1. wurtzite-type GaN with lanthanum substituted on 16.7% of the cation sites, (0001) film, ε_xx = ε_yy = 0%, single SQS cell (Ga40La8N48), lowest unconstrained switching pathway found, 48 f.u. switched: PBEsol (remark: not checked against measurements) polarization reversal barrier 64.3 meV per formula unit
2. Hf0.5Zr0.5O2 (polar orthorhombic, No. 29) doped with Al on 12.5% of cation sites and F on 6.25% of anion sites, zero stress, one Hf14Zr14Al4O60F4 SQS supercell, coherent switching, oxygen moving across the cation planes, Pbcm pathway: r2SCAN+rVV10 (remark: not checked against measurements; a more distorted form of the stress-free polar phase is lower) polarization reversal barrier 158.8 meV per formula unit, ΔE between final and initial polarization states, E_final − E_initial, with dopants kept on their original sites 17.9 meV per formula unit, spontaneous polarization P_s (half the switched charge along c) 80.9 μC/cm²